First-principles data

LAK gives Ba2SnTiO6 (space group Amm2, orthorhombic) a calculated electronic band gap of 2.78 eV.
LDA gives SnSSe (space group R3m, rhombohedral) a mean density of states in a window of roughly ±0.2 eV centred on EF of 0.338 states/eV per atom and an average electron speed at the Fermi level of 5.881 10⁵ m/s.
Experimentally, Ni3Fe (Pm-3m) has a saturation moment per atom of 1.22 μB (single crystal, 300 K, atomically ordered, volume magnetization). AM05 gives L12 Ni3Fe a total magnetic moment per atom of 1.16 μ_B/atom.
PBEsol gives ordered Ge0.5Si0.5O2 (space group C2/m, monoclinic) (at 3 GPa) an atomic volume of 8.5 Å3/atom.